Computed values

- film of C49 ZrSi$_{2}$ (010) on hexagonal SrCuAs (10$\bar{1}$0): r2SCAN+rVV10 shortest distance across 2.29 Å, interface dipole 1.34 eV
- I41md NbAs(101) on F-43m SiC(110): r2SCAN+rVV10 shortest distance across 1.98 Å, interface dipole -0.545 eV
- film of monoclinic Li$_{3}$TaO$_{4}$ (001) on cubic KZnF$_{3}$ (100): r2SCAN+rVV10 work of separation 1.61 J/m², shortest distance across 1.99 Å, interface dipole 0.187 eV
- film of tetragonal MnF$_{2}$ (110) on orthorhombic Ba$_{2}$ZnAs$_{2}$ (010): r2SCAN+rVV10 work of separation 0.834 J/m², shortest distance across 2.73 Å, interface dipole 1.34 eV
- R3m MoS2(0001) on R-3m MgB9N(0001): r2SCAN+rVV10 work of separation 0.756 J/m², shortest distance across 1.98 Å, interface dipole 0.253 eV
- film of cubic RuSi (100) on TiO$_{2}$ (100) [P4$_{2}$/mnm]: r2SCAN+rVV10 work of separation 0.829 J/m², shortest distance across 1.70 Å, interface dipole -0.632 eV
- F-43m BAs(111)A on R-3m Th3N4(0001), fit 2: r2SCAN+rVV10 work of separation 2.32 J/m², shortest distance across 1.47 Å, interface dipole 0.696 eV
- film of body-centered tetragonal In (001) on anti-ThCr2Si2-type Gd$_{2}$BiO$_{2}$ (103): r2SCAN+rVV10 work of separation 0.833 J/m², shortest distance across 2.31 Å, contact potential 0.261 eV
- film of Al (111) on β-gallia-type Al$_{2}$O$_{3}$ (100): r2SCAN+rVV10 with HSE06 band edges electron barrier 2.28 eV; vs experimental value: Al on Al2O3: Schottky barrier for electrons 1.92 eV (film, interface of oxide with deposited Al counterelectrode, internal photoemission)
- film of monoclinic Pd$_{7}$Se$_{2}$ (001) on cubic Cu$_{3}$TaSe$_{4}$ (100): r2SCAN+rVV10 (remark: this method failed a lab check: work of separation) work of separation 1.29 J/m²
- Pm-3m ScPt3(111) on Fm-3m Mg2Sn(111): r2SCAN+rVV10 (remark: this method failed a lab check: work of separation) work of separation 2.09 J/m²
- film of bcc Li (100) on cubic LuMg (100): r2SCAN+rVV10 work of separation 1.33 J/m², shortest distance across 3.02 Å, contact potential -0.197 eV